First-principles data

We ran r2SCAN+rVV10 on Hf_1 on Mo(211) (remark: the slab's magnetism may be an artefact) and found that its closest Mo separation at the diffusion saddle point (lowest-barrier hop) is 2.56 Å, its elevation above the unadsorbed surface's outermost atom at the activated state of the easiest hop is 1.27 Å, its net Bader charge at the saddle point of the lowest-energy hopping path is 0.76 e and its magnitude of the adatom's Hirshfeld magnetic moment (spin only) at the easiest hop's transition state is 0.03 μB.